Calculated properties

Zn2SSe in P-4m2, #115; PBE+D4; compression modulus: 70 GPa
ZrSSe in R3m; GGA-PBE (remark: doubtful: differences from other cells or methods may come from unequal k-meshes, smearings or other settings); compression modulus: 37 GPa